Calculated properties

Q: What does PET-OMat-S (machine-learned potential) give for Co1 Hf1 Si2 Zr1 in I-4m2?
A: The formation energy is -0.54 eV atom⁻¹.

Q: What does DFT-LDA give for MgPt3O8 in R-3m (remark: without LO-TO splitting)?
A: The highest-frequency Γ mode without LO–TO splitting is 627 1/cm.

Q: What does MS1 give for hydrogen substituting for oxygen (HO) in sinoite (disilicon dinitride oxide) (1 of 12 replaced) (remark: doubtful: it includes the strain energy of another functional's geometry)?
A: The substitution energy is 6.76 eV.

Q: What does r2SCAN meta-GGA give for a (001) slab of KMnO4 (permanganate of potash) in Pnma (film thickness 11.1 Å)?
A: The electron affinity (EA) is 5.63 eV.

Q: What does DFT (PBEsol) give for Al12 Cr1 in Im-3 (remark: without LO-TO splitting)?
A: The highest-frequency Γ mode without LO–TO splitting is 368 1/cm.

Task: estimate the DFT (PBEsol) result for Nb1 Pd1 Zr2 in P4/mmm.
Answer: lowest zone-center optical phonon frequency (negative if imaginary) 115.5 1/cm

Q: What does r2SCAN meta-GGA give for the (100) Cd1 K2 Si1 Te4 surface in I-42m (film thickness 8.5 Å)?
A: The theoretical minimum vertical band gap is 2.012 eV.

Task: estimate the r2SCAN-L result for Ta substituting for Nb in Hf2NbSb in P4/mmm (25% Ta).
Answer: density of states within about 0.4 eV of the Fermi energy 0.664 states/eV per atom

Q: What does PET-MAD-S 1.6 (machine-learned potential) give for In22 Pd3 Sn2 Y6 in P2 (intermediate pair configuration)?
A: The pair interaction energy (negative = attractive) is 0.219 eV.

Q: What does optB88-vdW give for a neutral arsenic-on-aluminum antisite (AsAl) (site 5 of 5) in ordered AlAs0.6Sb0.4 in R3m (supercell size: 40 atoms)?
A: The theoretical largest gap near E_F is 0.332 eV and the theoretical energy gap between occupied and unoccupied states is 0.332 eV.

Q: What does HSE12s+SOC give for Cd1 Se3 Zn2 in P31m?
A: The theoretical bandgap is 1.95 eV.

Q: What does OFR2 give for a neutral gold vacancy (VAu) in Au2 Pd1 Zn2 in R-3m (35-atom supercell, elemental reference states) (remark: doubtful: it includes the strain energy of another functional's geometry)?
A: The formation energy is 0.76 eV.

Q: What does PET-OMAD-S+D3(BJ) (machine-learned potential) give for S2 Se1 Te2 Zn5 in R3m (remark: without LO-TO splitting)?
A: The highest-frequency Γ mode without LO–TO splitting is 339 1/cm.

Task: estimate the HSE06 hybrid DFT result for a film, in (100) orientation, of Ca1 Ir2 Sc1 Ta1 (~9 Å thick, outermost Ir replaced by Ru).
Answer: density of states within about 0.2 eV of the Fermi energy 0.526 states/eV per atom

Q: What does HSE06 hybrid DFT give for the (001) F5 K1 Zr1 surface in Immm (film thickness 4.6 Å)?
A: The theoretical minimum vertical band gap is 8.033 eV.

Q: What does MS1 give for a film, in (0001) orientation, of Rh2 Sc3 (~11 Å thick, outermost Sc replaced by Lu)?
A: The density of states within about 0.2 eV of the Fermi energy is 0.720 states/eV per atom.

Q: What does HSE06 hybrid DFT give for the (100) Li2 Mg1 O4 Ti1 surface in I-4m2 (film thickness 6.0 Å)?
A: The valence band maximum below the vacuum level is 6.57 eV.

Q: What does HSE06 hybrid DFT give for a neutral niobium-on-gallium antisite (NbGa) in Ga1 N1 Nb2 in P6_3/mmc (supercell size: 32 atoms)?
A: The density of states within about 0.4 eV of the Fermi energy is 0.393 states/eV per atom.

Q: What does DFT (PBEsol) give for an isolated sheet of ordered Zr0.25Ti0.75Te2?
A: The E_vac − E_F is 4.85 eV.

Q: What does r2SCAN meta-GGA give for a neutral sodium vacancy (VNa) (site 1 of 2) in Na3MoCl6 (sodium hexachloromolybdate(III)) in P-31c (40-atom supercell, elemental reference states) (remark: doubtful: the run may have ended in a false, metastable or unconverged electronic or spin state)?
A: The formation energy is 3.78 eV.

Q: What does HSE12s give for a neutral ruthenium vacancy (Vac_Ru) (14-fold site) in Ru3 Si2 V1 in P4/mmm (supercell size: 24 atoms)?
A: The density of states within about 0.4 eV of the Fermi energy is 0.264 states/eV per atom, the spin polarisation in the vicinity of the Fermi level is 22.33 %, the net spin magnetization integrated over the cell is 5.593 μ_B and the highest spin magnetic moment among all atomic sites is 1.537 μ_B.

Q: What does r2SCAN meta-GGA give for chlorine substituting for sulfur (ClS) (next to 4 Mg) in Cd3 Mg3 S2 Se4 in P3m1 (1 of 8 replaced) (remark: doubtful: the moment doesn't fit the electron count, so bands are partly filled on this k-mesh)?
A: The net spin magnetization integrated over the cell is 0.529 μ_B and the highest spin magnetic moment among all atomic sites is 0.018 μ_B.

Q: What does DFT (PBEsol) give for the (100) surface of Cs2CuAuBr6 in I4/mmm (15.1 Å film)?
A: The electron affinity (EA) is 5.13 eV.

Q: What does r2SCAN+rVV10 give for the (010) Cs1 F1 H2 Na2 surface in Immm (film thickness 9.2 Å)?
A: The electron affinity (EA) is 0.44 eV.